Simulation summary

Within PBE+U, Na3MoO4Cl in P4/nmm is found to have an E_form of -2.12 eV/atom.
B2 ScAl in Pm-3m was studied in vdW-DF2, where its E_form equals -0.45 eV/atom.
LaVI5O16 in P21/c was studied in PBE+U, where its E_form equals -1.27 eV/atom.
zirconium tin carbide MAX phase was studied in BLYP, where its E_form equals -0.70 eV/atom.